Task: estimate the PBE result for Sn substituting for Al (next to 2 Co and 6 Ni) in CoNi2Al3 (P-3m1) (1 in 18).
Answer: density of states within about 0.4 eV of the Fermi level 0.581 states/eV per atom

Task: estimate the LDA result for Mn2GaSi(100) surface (#31) (film 7.7 angstroms in thickness).
Answer: work function 4.7 eV

Q: What does PBE give for Al3As2Sb (#156)?
A: The lattice constant a is 4.173 Å and the lattice constant c is 10.23 Å.

Q: What does LDA give for a sheet of BiSbSeTe2 (remark: doubtful)?
A: The ionization energy is 5.3 eV.

Q: What does LDA give for a 2D sheet of VPBr (#186) (thickness 1 layer)?
A: The net magnetic moment is 0.0 μB/atom.

Task: estimate the PBE+D3(BJ) result for InGa2PSb2(11-20) surface (#156) (film 8.7 angstroms in thickness) (remark: doubtful: it includes the strain energy of another functional's geometry).
Answer: surface energy 0.5 J/m2

Task: estimate the r2SCAN+rVV10 result for CaAgAs (P-62m).
Answer: formation energy -0.9 eV/atom

Q: What does PBE give for Hf2Zr2CN3 (R3m)?
A: The density of states within about 0.2 eV of the Fermi level is 0.283 states/eV per atom.

Q: What does PBEsol give for HfSi2GeO8 (#2)?
A: The density is 6.518 g/cm³, the mean distance to the nearest neighbour is 1.810 Å, the lattice constant a is 4.414 Å, the lattice constant b is 5.207 Å, the lattice constant c is 5.210 Å and the mean distance from Si to its 6 nearest neighbours is 1.809 Å.

Q: What does PET-OMAD-S (machine-learned potential) give for In3AlP2As2(010) surface (#8) (film 8.3 angstroms in thickness)?
A: The surface energy is 0.6 J/m2.

Task: estimate the r2SCAN result for MnP-type palladium monosilicide.
Answer: density of states within about 0.4 eV of the Fermi level 0.241 states/eV per atom

Task: estimate the r2SCAN+D3(BJ)-ATM result for the (010) surface of TiMoAl6 (C2/m) (3.8 Å film).
Answer: work function 4.3 eV

Task: estimate the vdW-DF-C09 result for a neutral Zn vacancy in MgZnO2 (R-3m) (32-atom cell, from the pure elements) (remark: doubtful: it includes the strain energy of another functional's geometry).
Answer: formation energy 5.6 eV

Task: estimate the r2SCAN result for a sulfur-on-nitrogen substitution (S_N) in silver nitrite (AgNO2) (#44) (site fraction 1/8).
Answer: computed widest gap near the Fermi level 0.778 eV and computed gap between filled and empty levels 0.778 eV

Q: What does r2SCAN give for In2AlGaP3As (#8)?
A: The highest zone-centre vibration of the computed cell is 423.2 cm⁻¹ and the energy of mixing from In2Ga2P3As and In2Al2P3As in the Cm structure is 2.496 meV/atom.

Q: What does PBEsol give for Ni3Sn2Bi2 (#12) (remark: without LO-TO splitting)?
A: The highest zone-center phonon frequency is 204 cm-1.

Q: What does r2SCAN give for a neutral P vacancy (site 3 of 3) in B6P5N (Cm) (36-atom cell)?
A: The net spin moment of the cell is 1 μB and the largest spin moment on one atom is 0.236 μB.

Task: estimate the PBEsol result for the (010) surface of PbZnO2 (P21/m) (16.5 Å film) (remark: doubtful: the cells may differ in a second way, such as a distortion that only some of them made, so their differences needn't come from the stated change).
Answer: ionization energy 4.9 eV

Q: What does PET-OMat-S (machine-learned potential) give for a neutral missing cadmium atom (V_Cd) (next to 1 S and 3 Se) in Cd4SSeTe2 (#160) (32-atom simulation cell, with respect to the elemental phases)?
A: The formation energy is 2.9 eV.

Q: What does PBEsol give for a chlorine-on-selenium substitution (Cl_Se) (site 3 of 3) in ordered CuTe0.5Se0.5 (#156) (x_Cl = 11.1%)?
A: The density of states within about 0.4 eV of the Fermi level is 0.385 states/eV per atom.

Q: What does PBEsol give for IrPtSi2(001) surface (#11) (film 18.1 angstroms in thickness)?
A: The surface energy is 2.2 J/m2.

Task: estimate the PBE0@PBE result for a neutral missing oxygen atom (V_O) (4-fold site) in Ba2LaTaO6 (#12) (30 atoms/cell).
Answer: computed widest gap near the Fermi level 3.973 eV and computed gap between filled and empty levels 1.876 eV

Task: estimate the HSE06@PBE result for the (111) surface of cubic K2PtBr6 (Fm-3m) (11.5 Å film).
Answer: electron affinity 4.7 eV

Q: What does RPBE give for Re2RuPtSi2 (#31)?
A: The density of states within about 0.4 eV of the Fermi level is 0.542 states/eV per atom.